Simulation summary

amorphous SiO2 surface bearing 4.1 OH groups per nm², 3-hexyne adsorbed, in-plane cell area 1.45 nm² by r2SCAN+rVV10 (remark: one patch of a glass that a learned potential made; the slab has a lower form) → adsorption-induced change in cell dipole moment, positive with the positive end outward 0.20 e Å, zero-point energy correction to the adsorption energy 0.03 eV, harmonic ΔS of adsorption at 250 °C and 1 bar -158 J/(mol K)